Formula; Space group; System; Theory; Remark; Result
CH3NH2(ads) → CH3(ads) + NH2(ads) on mixed-terminated (Co/Si) CoSi2(110); -; -; r²SCAN+rVV10//rev-vdW-DF2; not checked against measurements; ΔE of reaction with adsorbates at infinite separation -0.86 eV
polar orthorhombic (Pca21) Hf0.5Zr0.5O2 with Gd on 12.5% of the cation sites and Nb on 12.5% of the cation sites; -; stress-free, one quasi-random Hf12Zr12Gd4Nb4O64 cell; GGA-PBEsol; not checked against measurements; one third of the trace of the optical dielectric tensor 5.48
rutile GeO2; P4_2/mnm, No. 136; vacancy-F pair (v_O–F_O), in its lowest form at each charge; DD-r²SCAN; not checked against measurements; defect relaxation volume for q = 0 8.5 Å³
beta-Si3N4; P63/m; vacancy of N, charge 0, spin 1/2, on the N site with 3 Si at a mean 1.73 Å, about Cs symmetry, nucleus: Si with 3 N at 1.75 to 1.77 Å, 2.99 Å from the atom with the most spin; DD-PBE0 on HSE06 geometries; the isotropic part lacks core polarization; "²⁹Si a_iso -76.1 MHz; silicon-29 dipolar hyperfine coupling constant (A∥ − A_iso)/2 -9.73 MHz"